Simulation summary

Formula	Symmetry	Functional	Result
TlMgPO4·6H2O	Pmn21	r2SCAN+rVV10	closest H–O contact distance 0.98 Å; closest P–O contact distance 1.53 Å; closest Mg–O contact distance 2.05 Å; closest Tl–O contact distance 2.87 Å
CaCu2O6Sr3	Cm	hybrid DFT (HSE06)	largest magnitude of the magnetisation integrated over one Cu-centred atomic sphere 0.64 μB
ClFeO4W	P4/nmm	DFT (r2SCAN)	mean combined spin moment of each Fe atom and the polarization it induces 4.92 μB
O3W	Pnma	DFT (r2SCAN)	mean W Bader volume 8.6 Å3; mean O Bader volume 14.3 Å3